formula & symmetry & system & theory & result \\
\hline
KRbLaYTe4 & P2/m & -0.8% biaxial strain in the (001) plane & DFT-PBEsol & elastic strain energy 0.795 meV/atom; average in-plane stress (σ$_{xx}$ + σ$_{yy}$)/2 (tensile > 0) -0.433 GPa \\
MgSc$_2$HfN$_4$ & P2/m & +2% uniaxial strain along [100] & PET-OMAD-S (machine-learned potential) & elastic strain energy 5.068 meV/atom; uniaxial stress (tension positive) 7.231 GPa \\
Ca$_4$Si$_2$Se$_7$S & Pm & +0.8% biaxial strain in the (100) plane & vdW-DF & elastic strain energy 0.628 meV/atom; average in-plane stress (σ$_{xx}$ + σ$_{yy}$)/2 (tensile > 0) 0.454 GPa \\
BaSr$_2$CaO$_4$ & Cmmm & -2.4% biaxial strain in the (001) plane & DFT (LDA) & elastic strain energy 12.40 meV/atom; average in-plane stress (σ$_{xx}$ + σ$_{yy}$)/2 (tensile > 0) -5.158 GPa \\
InGa$_2$Al$_3$Sb$_6$ & P3m1 & -1% biaxial strain in the (11-20) plane & AM05 & elastic strain energy 1.969 meV/atom; average in-plane stress (σ$_{xx}$ + σ$_{yy}$)/2 (tensile > 0) -1.041 GPa \\
CsLiGeF$_6$ & P312 & -3% biaxial strain in the (0001) plane & DFT-PBEsol & elastic strain energy 5.125 meV/atom; average in-plane stress (σ$_{xx}$ + σ$_{yy}$)/2 (tensile > 0) -1.715 GPa \\
Cd$_2$STe & P-4m2 & +2.4% uniaxial strain along [100] & DFT (LDA) & elastic strain energy 2.274 meV/atom; uniaxial stress (tension positive) 1.131 GPa \\
PbCd$_4$Se$_5$ & Imm2 & +5.4% shear strain between [100] and [010] & DFT-PBEsol & elastic strain energy 1.749 meV/atom; shear stress 0.347 GPa \\